DFT results

Calculations on the orthorhombic CaPtIn₂ (112) surface [Cmcm] with r²SCAN yield a surface energy of 0.90 J/m². With r²SCAN, we obtain for the monoclinic Sc₅Co (001) surface [C2/m] a surface energy of 1.23 J/m². Calculations on the perovskite TmVO₃ (001) surface with r²SCAN yield a surface energy of 1.76 J/m². With r2SCAN+rVV10, we obtain for the (100) surface of RbNaPbO3 [P21/m] a surface energy of 0.56 J/m².